| crystal | space group | system | functional | remark | highest optical phonon frequency at Γ [cm-1] |
|---|---|---|---|---|---|
| Nb3WFe2 | P4/mmm | - | MACE-MPA-0 (machine-learned potential) | without LO-TO splitting | 231 |
| C4H6N2Te2Ge | No. 59 | at 4 gigapascals | r²SCAN+D3(BJ) | without LO-TO splitting | 3173 |